Simulation summary

Calculations on a substitutional vanadium impurity at the silicon site next to the carbon vacancy in 4H-silicon carbide (on the hexagonal site of C and the quasi-cubic site of Si, magnetic moment 0 μB at charge -1 and 1 μB at charge -2, metastable configuration at charge -1) with DD-r2SCAN (remark: may be a broken-symmetry spin state; from an extrapolated curve; such barriers missed their lab check, and real ones can be far lower) yield an Eb,n (classical, CC diagram, q = -1 before capture) of 0.25 eV.